Computed values

formula & case & functional & remark & result \\
\hline
the reaction MoI4* + SiH3* → MoI3* + SiH3I* on Si-terminated Mo3Si(110) & - & harmonic transition-state theory on r²SCAN+rVV10//rev-vdW-DF2 & the same calculation in rev-vdW-DF2 missed its lab check on barriers; only an estimate, as no saddle converged & log10 of the backward rate constant in s⁻¹ (300 °C, per site at unit coverages) -2.8 \\
baddeleyite-type HfO2 & Li(Hf) center, spin magnetic moments of 1 and 0 μB in charge states 0 and -1, respectively & r2SCAN & from an extrapolated curve; such barriers missed their lab check, and real ones can be far lower & Marcus capture barrier (electron capture at charge 0) 1.39 eV \\
gas-phase dissociative electron attachment e⁻ + ScCl2(OMe) → ScCl(OMe) + Cl⁻ & - & ωB97M-V//ωB97X-D3(BJ) & not checked against measurements & thermochemical threshold energy at 0 K 1.64 eV \\
cubic diamond (C) & Fe(i) center & r²SCAN with HSE06 band edges & a lower state may be missing; less sure for a partly filled d or f shell; a charge may not be stable; an unsure finite-size correction; the host's gap may be too narrow & transition level above valence band (+2/+1) 0.26 eV; transition level below conduction band (+2/+1) 5.04 eV \\